First-principles data

Compound  Space group  Case  Method  Remark  Result
gas-phase reaction BH2Br → BHBr + H  -  -  optB88-vdW//PBE0-D3(BJ)  not checked against measurements  298 K enthalpy of reaction 426.4 kJ/mol
Be + Cr system (two neutral atoms in free space)  -  zero of energy at infinitely separated atoms, lowest electronic state obtained  scalar-relativistic Hartree-Fock  not checked against measurements  interaction energy at a separation of 1.3 Å 8.884 eV; interaction energy at a separation of 1.4 Å 6.730 eV; interaction energy at a separation of 1.5 Å 5.150 eV; interaction energy at a separation of 1.6 Å 3.887 eV; interaction energy at a separation of 1.8 Å 2.037 eV; interaction energy at a separation of 2 Å 0.937 eV
the second intermediate in the aqueous cleavage of the Si-O bond of SiF3-OSi(OH)3 (a cluster model of SiO2) by F⁻  -  3 further explicit waters, etchant at 1 mol/L, associative path; at this point: adduct  B3LYP-D4/C-PCM  -  Si–O distance to the leaving group 1.717 Å
dissociative electron attachment to gas-phase CF3CHF yielding CF3CF⁻ + H  -  parent molecule: 1,2,2,2-tetrafluoroethyl radical  PBE0-D3(BJ)//ωB97X-D3(BJ)  not checked against measurements  thermodynamic threshold (T = 0 K) 2.36 eV
wurtzite ZnO  P63mc  Mo on Zn's site, charge +4  DFT (r2SCAN)  such values missed their lab check, which had only other elements  initial-state Zn 2p core-level binding-energy shift relative to the perfect crystal, averaged over 3 atoms 3.3 Å from the defect center 2.15 eV; initial-state Zn 2p core-level binding-energy shift relative to the perfect crystal, averaged over 6 atoms 3.4 Å from the defect center 1.88 eV; initial-state Zn 2p BE shift vs. pristine bulk (one atom, 3.5 Å from defect center) 1.95 eV; initial-state Zn 2p BE shift vs. pristine bulk (one atom, 5.5 Å from defect center) 2.09 eV
the gas-phase dissociative electron attachment e⁻ + SnCl4(thf) → SnCl3(thf)⁻ (as loosely held pieces) + Cl  -  thf: tetrahydrofuran  ωB97M-V//ωB97X-D3(BJ)  not checked against measurements  thermodynamic threshold (T = 0 K) -0.31 eV
Co monomer at an A step (square microfacet) on Al(111)  -  -  transition-state theory on r2SCAN+rVV10  this method missed its lab check on barriers; the adatom is metastable, as it's lower once it enters or rearranges the surface  edge-diffusion jump rate per path along the base of the step at 25 °C 0.22 s⁻¹; edge-diffusion jump rate per path along the base of the step at 100 °C 120 s⁻¹; edge-diffusion jump rate per path along the base of the step at 250 °C 150000 s⁻¹; edge-diffusion jump rate per path along the base of the step at 400 °C 8.2e+06 s⁻¹
B-substituted 3C-SiC (F-43m) at a doping level of 1.8×10²¹ atoms/cm³ (3.7% of Si lattice positions)  -  periodically repeated neutral dopants, lattice constants fixed at the undoped r2SCAN values, no SOC  TASK on r2SCAN geometries  the same calculation in HSE06 missed its lab check  calculated ΔEg (undoped host, same hole density, jellium background) 0.049 eV; optical effective mass of the undoped host with the same number of holes in a jellium background 0.682 m0; bare plasma frequency ωp of the pristine host at equal hole density in a uniform neutralising background 1.90 eV
polar orthorhombic (Pca21) Hf0.5Zr0.5O2 with Be on 3.12% of the cation sites and compensating vacancies on 1.56% of the O sites  -  (001) film at +2% biaxial strain, one quasi-random Zr16Hf15BeO63 cell  HSE06 on r2SCAN+rVV10 geometries  not checked against measurements  calculated band gap (counting any defect levels) 5.35 eV
Nb4N3  I4/mmm  Ru solute, element-rich limits at μi = μi(pure element) or where a vacancy formation energy reaches zero, other compounds neglected  optB86b-vdW on r2SCAN geometries  not checked against measurements  Nb-rich equilibrium activation enthalpy of interstitial diffusion, with its most stable site as the zero of energy 6.33 eV; N-rich equilibrium activation enthalpy of interstitial diffusion, with its most stable site as the zero of energy 8.34 eV
polar orthorhombic HfO2  Pca21  V_O center, charge -1, spin 1/2, on the O site with 4 Hf at a mean 2.18 Å, about C1 symmetry, nucleus: Hf with 6 O at 2.05 to 2.23 Å, 3.22 Å from the atom with the most spin  PBEsol on HSE06 geometries  the electron may be partly the host's own  spin density integrated over the atom's Voronoi cell 0.134 electrons
dissociation of Ru(acac)3* into Ru(acac)2* and acac* on Ru(0001) with 5.0 preadsorbed H atoms per nm²  -  1.59 nm² cell, acac: acetylacetonate  rev-vdW-DF2  this method missed its lab check on clean surfaces' barriers; the search may have missed a lower arrangement of the layer; DFT didn't follow the whole path  reaction barrier measured from the adsorbed reactant 0.23 eV
slab of Si(110) whose top-layer atoms are each capped with one F  -  etch step (*Si)(*SiF)2SiF + HF(g) → (*SiF)2SiF2 + *SiH (HF breaking the Si-Si back bond), A_cell = 1.25 nm²  HSE06-D3(BJ)//r2SCAN+rVV10 with a ωB97M-V cluster correction  r2SCAN+rVV10 missed its lab check on barriers  E(TS) − E(adsorbed reactants) 1.67 eV; E(TS) − E(separated reactants) 1.50 eV; reverse activation barrier 2.31 eV; Ea,overall (largest value of later-state energy minus earlier-state energy) 1.67 eV
amorphous-phase Zn2SiO4  -  reaction Si-O + HF → Si-F + H-O of one molecule with one Si-O bond, one site chosen for a low-lying TS, bond length 1.6 Å, attacked Si neighbors: 4 O, leaving O neighbors: 1 Si + 1 Zn, Si–O–Zn angle: 109°  PBE0-D3(BJ) on r2SCAN+rVV10 geometries  barely checked against measurements; a learned potential made the glass; other bonds change too; probably about 0.2 eV too low, to judge by coupled cluster on molecules; the search is unsure in glasses with a metal; the molecule is no longer intact at the start; a higher saddle may lie on the way  activation energy relative to the molecule's lowest-energy state next to the bond 0.68 eV
cleavage of the Si–O bond in Si(CH3)2(OH)-OSiH3, a molecular model of low-k organosilicate glass, by aqueous HF  -  microsolvated by 3 extra waters, 1 mol/L etchant, associative route  LC-ωPBE-D3(BJ)/SMD//B3LYP-D4  this method missed its lab check  ΔG‡(25 °C, largest rise from reactants or any earlier minimum) 85.0 kJ/mol; log₁₀(k_TST/s⁻¹) per bond (25 °C, [etchant] = 1 M) -2.1
Ti2CN  I41/amd  H trapped at a vacancy of C  DFT (r2SCAN)  not checked against measurements; the lone vacancy reconstructs, with one N atom moved from its own site to a site of C  log₁₀ cv for 50% H trapping at 100 °C (cv in vacancies per host atom) -31.2; log₁₀ cv for 50% H trapping at 400 °C (cv in vacancies per host atom) -17.3; log₁₀ cv for 50% H trapping at 800 °C (cv in vacancies per host atom) -11.0